Simulation summary

Formula	Space group	Case	Theory	Remark	Result
SrCaSb	I4/mmm, No. 139	-	r2SCAN	-	formation energy from the elements -1.12 eV atom⁻¹
CaMgCu	Pbcm, No. 57	Al incorporated on the Mg sublattice, 1 in 8	r2SCAN	-	lattice constant a 5.775 Å; lattice constant b 7.877 Å; length of lattice vector c 5.963 Å; average of the 6 shortest interatomic distances from the doping site 2.687 Å; atomic volume change ΔΩ/Ω0 -1.583 %
Mo₂Ga₂C	P6₃/mmc, No. 194	Ge incorporated on the Ga sublattice, 1 in 16	r2SCAN	-	density of states N(E) averaged over approximately EF ± 0.4 eV 0.390 states/eV per atom
SrCaPtAl	R3m, No. 160	(11-20) surface, 12.9 Å film	r2SCAN	-	average nearest-neighbor distance ⟨dNN⟩ 2.757 Å; film thickness measured between the outermost atomic centers 11.10 Å; separation of the closest pair of atoms 2.394 Å
CsPdCl₃	Ibam, No. 72	(110) surface, 8.3 Å film	LDA	-	CBM depth below vacuum 4.56 eV
HgGeSb₂	I-42d, No. 122	(110) surface, 11.2 Å film	HSE06	-	calculated lowest direct bandgap 0.659 eV
tetragonal BaTiO₃	P4mm, No. 99	neutral O vacancy defect (next to 1 Ti), 30-atom cell, from the pure elements	PBEsol	doubtful: the cells may differ in a second way, such as a distortion that only some of them made, so their differences needn't come from the stated change	formation energy E_f 5.22 eV
YNi₆Ge₆	P-31m, No. 162	neutral Ge vacancy defect (site 1 of 3), 39-atom cell, from the pure elements	MACE-MPA-0 (machine-learned potential)	-	formation energy E_f 1.17 eV
Sc₂NiAl₄Si₂	-	(001) surface slab, about 9 Å thick (on the ordered crystal's own axes), with Lu for the outermost Sc	PBEsol	-	WF 3.03 eV
Rh₂MoWO₁₀	Pmm2, No. 25	-	PBEsol+DMFT	-	maximum long-time d-shell magnetic moment in the paramagnetic phase 0.156 μ_B; largest instantaneous d-electron local moment 1.532 μ_B; mass enhancement factor 1.126
Ag2Cu7	I4/mmm	(110) surface, 3.9 Å film	r²SCAN+SOC	doubtful: it includes the strain energy of another functional's geometry	γ_surf 1.46 J m⁻²
Hg₅O₄Br₂	Ibam, No. 72	Al incorporated on the Hg sublattice (site 1 of 3), 1 in 20	HSE06	-	calculated width of the largest electronic gap close to EF 0.891 eV; calculated gap between the highest occupied and lowest unoccupied levels 0.000 eV
Nb₂IrSi₂	C2/m, No. 12	-	HSE12s	-	density of states N(E) averaged over approximately EF ± 0.4 eV 0.343 states/eV per atom
Sc₂SbTe	R3m, No. 160	-	HSE06	-	density of states N(E) averaged over approximately EF ± 0.4 eV 0.463 states/eV per atom
Mn₂AuN	R-3m, No. 166	-	PET-OMat-S (machine-learned potential)	-	lowest Γ-point phonon frequency excluding acoustic modes (imaginary reported as negative) 80.56 cm-1
Ti₂NbP	Cmcm, No. 63	-	MACE-MPA-0 (machine-learned potential)	-	incompressibility 173 GPa
Na2SnF6	P-31m	neutral F vacancy, 27-atom cell	r2SCAN	-	largest host-atom relaxation distance 0.145 Å
Ge₃N₄	I4₁/amd, No. 141	Ru incorporated on the Ge sublattice (6-fold site), 1 in 12	r²SCAN-L	doubtful: it includes the strain energy of another functional's geometry	substitution energy E_sub 1.23 eV
Ta₅Rh₄Pt	P4/mmm, No. 123	(110) surface, 8.0 Å film	r2SCAN	-	γ_surf 2.84 J m⁻²
AgSnSb	F-43m	(110) surface, 9.5 Å film	HSE06	-	WF 4.55 eV
Cs₂RbCr₃Se₆	Cm, No. 8	-	PBEsol	-	polycrystalline shear modulus in the Voigt-Reuss-Hill approximation 27.56 GPa; Young's modulus E in the Hill approximation 69.46 GPa; maximum zone-centre phonon frequency ω_max of the modelled cell 254.0 cm-1; largest atomic spin magnetic moment 2.991 μ_B; E_mix (ref. RbCrSe₂ and CsCrSe₂, both R3m) 3.125 meV per atom; Poisson's ratio νH in the Hill approximation 0.260
2H-YCuO₂	-	vanadium incorporated on the Cu sublattice, 1 in 8	r2SCAN	doubtful	largest atomic spin magnetic moment 1.507 μ_B
ZrMnGe₂	P4/nmm, No. 129	(101) surface, 10.4 Å film	LDA	-	density of states N(E) averaged over approximately EF ± 0.2 eV 0.712 states/eV per atom; spin polarization P close to the Fermi level -9.87 %; largest atomic spin magnetic moment 3.914 μ_B
BaPt₂P₃	P2₁/c, No. 14	-	WC	doubtful: the gap is so narrow that the bands may be crossed or inverted	calculated band gap 0.04 eV
Heusler MnCo₂Sn	-	Cd incorporated on the Sn sublattice, 12.5% Cd	PBEsol	-	net μ_spin per cell 38.53 μ_B; largest atomic spin magnetic moment 3.103 μ_B
RuPt₄Cu₂Al	P4/mmm, No. 123	neutral Al-on-Ru antisite defect, 32-atom cell	PBEsol	-	density of states N(E) averaged over approximately EF ± 0.4 eV 0.806 states/eV per atom
B2 NiMn	Pm-3m, No. 221	-	r²SCAN+rVV10	-	density of states N(E) averaged over approximately EF ± 0.4 eV 0.488 states/eV per atom; spin polarization P close to the Fermi level -38.50 %; largest atomic spin magnetic moment 3.861 μ_B
V₂MoO₆	P4₂/mnm, No. 136	(101) surface, 8.1 Å film	PBEsol	-	valence band maximum below the vacuum level 5.55 eV
RuRh₈	I4/mmm, No. 139	-	PBEsol	-	volume per atom 13.5 Å³ per atom
Hf₆Co₄SiGe₅	Cm, No. 8	-	PBEsol	-	formation energy from the elements -0.76 eV atom⁻¹
Ta₅RhPt₄	P4/mmm, No. 123	(101) surface, 11.1 Å film	r2SCAN	-	average nearest-neighbor distance ⟨dNN⟩ 2.735 Å; film thickness measured between the outermost atomic centers 10.82 Å; separation of the closest pair of atoms 2.634 Å
Ca₃Ga₂Ge₂	Immm, No. 71	(010) surface, 11.1 Å film	r2SCAN	-	γ_surf 1.07 J m⁻²